compound, symmetry, method, result
Mo2SBr2, Cmcm, r²SCAN+rVV10 shifted to the HSE06 gap, index of refraction along a at a wavelength of 589 nm 3.09; refractive index nb at 589 nm 3.44; nc(589 nm) 3.94
C22H12S4, C2/c, r²SCAN+rVV10 shifted to the HSE06 gap, refractive index at 7° from [001] at a wavelength of 589 nm 1.78; refractive index nb at 589 nm 2.42; refractive index at 589 nm for light polarized almost perpendicular to the bc plane 4.52